In<sub>2</sub>Al<sub>5</sub>As<sub>4</sub>Sb<sub>3</sub> (R3m) (using the Ga<sub>2</sub>Al<sub>5</sub>As<sub>4</sub>Sb<sub>3</sub> cell parameters) was studied in DFT-r2SCAN (remark: without LO-TO splitting), where its maximum zone-center phonon frequency (no LO-TO splitting) equals 398 1/cm. Ba<sub>4</sub>GeP (P4/mmm) (sheared by +1.8% between the [110] and [001] axes) was studied in MACE-MPA-0 (machine-learned potential) (remark: without LO-TO splitting), where its maximum zone-center phonon frequency (no LO-TO splitting) equals 147 1/cm. intermetallic TaNbMo<sub>3</sub> (I4mm) was studied in SevenNet-0 (machine-learned potential) (remark: without LO-TO splitting), where its maximum zone-center phonon frequency (no LO-TO splitting) equals 186 1/cm. Within DFT-PBEsol, the mercury chloride HgCl<sub>3</sub> (C2) (remark: without LO-TO splitting) is found to have a maximum zone-center phonon frequency (no LO-TO splitting) of 270 1/cm. Within DFT-HSE06, Li2MgCdBiSb (Pmm2) (remark: without LO-TO splitting) is found to have a maximum zone-center phonon frequency (no LO-TO splitting) of 312 1/cm. intermetallic ZrAuCuZn (F-43m) was studied in DFT-HSE06 (remark: without LO-TO splitting), where its maximum zone-center phonon frequency (no LO-TO splitting) equals 190 1/cm. Within HISS, intermetallic MoZn<sub>2</sub>Al (P4/mmm) (sheared by +1.5% between the [100] and [001] axes) (remark: without LO-TO splitting) is found to have a maximum zone-center phonon frequency (no LO-TO splitting) of 340 1/cm. intermetallic LuInGa (P-6m2) was studied in DFT-PBEsol (remark: without LO-TO splitting), where its maximum zone-center phonon frequency (no LO-TO splitting) equals 200 1/cm.